First-principles data

compound  symmetry  case  functional  remark  energy per atom referenced to the Cmmm structure [meV/atom]
RuFe  #221  -  r2SCAN meta-GGA  doubtful: it includes the strain energy of another functional's geometry  -73.50
PbSrZr2O6  #123  -  MACE-MPA-0 (machine-learned potential)  -  38.87
TaW  #221  -  PET-OMat-S (machine-learned potential)  -  -29.81
Ta2O5  Cmmm  started as P2/m  DFT (PBE)  -  0.00
FeNi2  #227  -  LAK  doubtful: it includes the strain energy of another functional's geometry  160.2
Nb2S5  #55  -  DFT (PBE)  -  -44.02
Nb2O5  Pbam  -  r2SCAN meta-GGA  doubtful: it includes the strain energy of another functional's geometry  67.52
VSi  #62  -  MACE-MPA-0 (machine-learned potential)  doubtful: it relaxed to a cell whose proportions differ from the given one's by over 8%  -112.4
B2 WMo  #221  -  PET-OMat-S (machine-learned potential)  -  -12.32
BiTaO4  C2/c  -  MACE-MPA-0 (machine-learned potential)  -  -107.7
L12 CoNi3  -  -  MS2  doubtful: it includes the strain energy of another functional's geometry  9.58
WMn  #166  -  DFT (PBEsol)  not the ground state; doubtful: it includes the strain energy of another functional's geometry  256.1